At the r2SCAN+D3(BJ) level, rhombohedral C4Cl3CoO4Ge in #146 (remark: without LO-TO splitting) shows a top optical phonon of 2170 cm-1.
At the DFT-PBEsol level, hexagonal MnNi5 in #189 (remark: without LO-TO splitting) shows a top optical phonon of 301 cm-1.
At the MACE-MPA-0 (machine-learned potential) level, tetragonal Mn3FePdNi3 in #99 (remark: doubtful: it relaxed to a cell whose proportions differ from the given one's by over 8%; without LO-TO splitting) shows a top optical phonon of 234 cm-1.
According to PET-OMat-S (machine-learned potential), orthorhombic Co5Si6 in #71 (remark: without LO-TO splitting) has a top optical phonon of 393 cm-1.